DFT results

compound, symmetry, method, density [g/cm³], cohesive energy [eV/atom], states at Fermi level [per eV per atom]
CaAg, Cmcm, r²SCAN, 4.58, 2.78, 0.622